| crystal | space group | case | theory | remark | result |
|---|---|---|---|---|---|
| O/Ru(0001) at θ = 1/4 ML, hcp hollow sites, (2×2) | - | band of the skeletal bend at C bonded to three C and Pt (mixed with the skeletal bend at CH bonded to two C and Pt; the higher in wavenumber of 2 such; one mode per cell) at the reacting site after the step Pt(MeCp)Me3 → Pt(MeCp)Me2* + Me*, 1.0 nm² cell | r2SCAN+rVV10 | such values missed their lab check in r2SCAN+rVV10; the product may have lower forms | harmonic vibrational frequency 569 cm-1; ω_harm (D in place of H) 506 cm-1 |
| α-cristobalite SiO2(101) with 4.9 single silanols per nm² | - | band of the Si-O stretch of O bonded to Si and Zn (one mode per cell) at the reacting site after the step Zn-O-H* + HfCl4 → Zn-O-HfCl3* + HCl (earlier: ZnMe2 binds at O-H and loses Me as CH4, then H2O replaces the grafted group's Me with OH, releasing CH4), 1.6 nm² cell | rev-vdW-DF2 | such values missed their lab check in r2SCAN+rVV10; the product may have lower forms | harmonic vibrational frequency 1037 cm-1 |
| (0001)-oriented β-Si3N4 with 6.0 NH2 and 6.0 NH surface species per nm² | - | gain peak (mostly the scissor of NH2 bonded to Si) in the infrared difference spectrum (after less before, reacting groups only, field normal to the surface, 20 cm-1 line width) of the step Ru(dmbd)(CO)3 → Ru(dmbd)(CO)2* + CO (dmbd = 2,3-dimethylbutadiene), 1.5 nm² cell | r2SCAN+rVV10 | such values missed their lab check in r2SCAN+rVV10; the product may have lower forms | harmonic vibrational frequency 1566 cm-1 |
| 4H-SiC | P63mc | B on Si's site next to Sc on Si's site, 4H polytype, charge -1, Cs symmetry, local vibrational mode: the 4th highest of 4, mostly of atoms other than the defect's B, in a phonon gap | r2SCAN meta-GGA | its lab check passed, but had no case like this | harmonic frequency 679 cm-1; harmonic wavenumber ν̃ after ¹¹B → ¹⁰B isotope substitution of the defect boron atom 682 cm-1 |
| wurtzite AlN | P63mc | Hf on Al's site next to interstitial H, charge -1, C1 symmetry, local vibrational mode: the 2nd highest of 3 | r2SCAN meta-GGA | - | harmonic frequency 1503 cm-1; harmonic frequency with the defect's H replaced by D 1085 cm-1 |
| hexagonal gallium nitride | - | interstitial fluorine atom neighboring an interstitial fluorine atom, charge -1, Cs symmetry, local vibrational mode: the 3rd highest of 4 found about its light atoms, shared by the defect's F and F, in a phonon gap | PBEsol at r2SCAN's lattice | its lab check passed, but had no case like this | harmonic frequency 405 cm-1 |
| H2S/zb-ZnS(110) (one molecule per top-layer Zn, 1/3 dissociated into SH and H) | - | band of the scissor of SH2 bonded to Zn (3 modes per cell) at the reacting site before the step S-H* + MoO2Cl2 → S-MoO2Cl* + HCl, 1.2 nm² cell | rev-vdW-DF2 | - | intensity-weighted centroid of the harmonic frequencies 1117 cm-1 |
| a-InGaZnO4 (6.9 OH/nm²) | - | band of the O-C stretch of CH bonded to two C and O (mixed with the C-C stretch of CH3 bonded to C; one mode per cell) at the reacting site after the step O-AlMe(OiPr)* + H2O → O-Al(OH)(OiPr)* + CH4 (earlier: AlMe2(OiPr) monomer binds at O-H and loses Me as CH4), 1.2 nm² cell | DFT (PBEsol) | such values missed their lab check in r2SCAN+rVV10; one small patch, and a learned potential made the glass; the product may have lower forms | harmonic vibrational frequency 944 cm-1 |
| OH-covered monoclinic HfO2(-111) (2.3 terminal OH nm⁻², 2.3 bridging OH nm⁻²) | - | band of the O-H stretch of hydrogen-bonded OH bonded to two Hf (one mode per cell) at the reacting site before the step O-H* + RuCp2 → O-Ru(C5H5)* + CpH, 1.3 nm² cell | r2SCAN+rVV10 | such values missed their lab check in r2SCAN+rVV10 | harmonic vibrational frequency 3128 cm-1; ω_harm (D in place of H) 2282 cm-1 |
| clean Mo(110) surface | - | gain peak (mostly the symmetric C-H stretch of CH3 bonded to Al) in the infrared difference spectrum (after less before, reacting groups only, field normal to the surface, 20 cm-1 line width) of the step AlMe2(OiPr) → AlMe(OiPr)* + Me*, 1.1 nm² cell | r2SCAN+rVV10 | such values missed their lab check in r2SCAN+rVV10; the product may have lower forms | harmonic vibrational frequency 3003 cm-1 |
| clean Co(0001) surface | - | band of the symmetric Co-O stretch of O bonded to three Co (one mode per cell) at the reacting site after the step MoO2Cl2 → MoOCl2* + O*, 0.8 nm² cell | r2SCAN+rVV10 | such values missed their lab check in r2SCAN+rVV10; the product may have lower forms | harmonic vibrational frequency 572 cm-1 |
| 2H-MoS2 | P63/mmc | F on S's site next to O on S's site, 2H polytype, at the measured lattice, charge -1, Cs symmetry, local vibrational mode: the 2nd highest of 4 | DFT (PBEsol) | may lie within the host's longitudinal optical band | harmonic frequency 494 cm-1 |
| monoclinic zirconia | P21/c, No. 14 | oxygen self-interstitial neighboring substitutional titanium on the zirconium site, charge +1, C1 symmetry, local vibrational mode: the only one, mainly a stretch of O-O | RPBE at r2SCAN's lattice | its lab check passed, but had no case like this | harmonic frequency 941 cm-1 |
| hydroxylated hexagonal La2O3(0001) surface with 10.0 OH/nm² | - | gain peak (mostly the symmetric C-H stretch of CH3 bonded to Si) in the infrared difference spectrum (after less before, reacting groups only, field normal to the surface, 20 cm-1 line width) of the step O-H* + SiMe3(NMe2) → O-SiMe3* + HNMe2, 1.2 nm² cell | r2SCAN+rVV10 | such values missed their lab check in r2SCAN+rVV10; one of several forms of this termination; the product may have lower forms | harmonic vibrational frequency 3001 cm-1 |
| surface-hydroxylated α-Al2O3(0001) with bridge-bonded OH at an areal density of 15.3 nm⁻² | - | loss peak (mostly the O-H stretch of hydrogen-bonded OH bonded to two Al) in the infrared difference spectrum (after less before, reacting groups only, field normal to the surface, 20 cm-1 line width) of the step O-SiMe3* + AlMe3 → O-AlMe2* + SiMe4 (earlier: SiMe3(NMe2) binds at O-H and loses NMe2 as HNMe2), 1.4 nm² cell | r2SCAN+rVV10 | such values missed their lab check in r2SCAN+rVV10; the product may have lower forms | harmonic vibrational frequency 3861 cm-1 |
| uncovered InP(110) | - | band of the symmetric Hf-Cl stretch of Cl bonded to Hf and In (mixed with the Hf-P stretch of P bonded to Hf and three In; one mode per cell) at the reacting site after the step HfCl4 → HfCl3* + Cl*, 1.5 nm² cell | r2SCAN+rVV10 | noisy force constants; the product may have lower forms | harmonic vibrational frequency 347 cm-1 |
| clean Rh(111) surface | - | band of the antisymmetric Rh-C stretch of C bonded to O and three Rh (mixed with the skeletal bend at C bonded to O and three Rh; one mode per cell) at the reacting site after the step Ni(CO)4 → Ni(CO)3* + CO*, 1.0 nm² cell | r2SCAN+rVV10 | such values missed their lab check in r2SCAN+rVV10; the product may have lower forms | harmonic vibrational frequency 304 cm-1 |
| H-terminated Si(111) (apart from the reaction site) | - | band of the symmetric Si-Cl stretch of Cl bonded to Si (mixed with the Si-Si stretch of SiH bonded to two Cl and Si; one mode per cell) at the reacting site after the step SiHCl3(g) → SiHCl2* + Cl* (at two neighbouring top atoms (bare Si and bare Si)), 1.2 nm² cell | DFT (PBEsol) | the product may have lower forms | harmonic vibrational frequency 530 cm-1 |
| cubic yttrium oxide | - | oxygen self-interstitial neighboring an interstitial hydrogen atom, charge +1, C1 symmetry, local vibrational mode: the 3rd highest of 4, mainly a stretch of O-O | r2SCAN meta-GGA | its lab check passed, but had no case like this; the structure may be metastable in r2SCAN | harmonic frequency 915 cm-1; harmonic vibrational frequency with ¹⁸O substituted for ¹⁶O at the defect O atom 893 cm-1; harmonic vibrational frequency with one ¹⁶O atom 1.48 Å from the defect's O replaced by ¹⁸O 886 cm-1 |
| alpha-germanium | - | nitrogen substitutional neighboring an indium substitutional, at the measured lattice, charge 0, C3v symmetry, local vibrational mode: the 2nd highest of 2 | r2SCAN meta-GGA | - | harmonic frequency 408 cm-1; harmonic mode frequency ω (64-site supercell, Brillouin zone sampled at one point) 415 cm-1; harmonic wavenumber after ¹⁴N → ¹⁵N isotopic substitution at the defect N atom 396 cm-1 |
| B4 zinc oxide | - | substitutional tin on the zinc site neighboring substitutional aluminum on the zinc site, charge +1, Cs symmetry, local vibrational mode: the 3rd highest of 7 | HSE06 at r2SCAN's lattice | its lab check passed, but had no case like this; the structure may be metastable in r2SCAN | harmonic frequency 690 cm-1 |
| cubic Sc2O3 | Ia-3 | vacancy of O next to interstitial H, charge -1, C1 symmetry, local vibrational mode: the highest of 3 | HSE06 at r2SCAN's lattice | - | harmonic mode frequency ω (80-site supercell, Brillouin zone sampled at one point) 1544 cm-1 |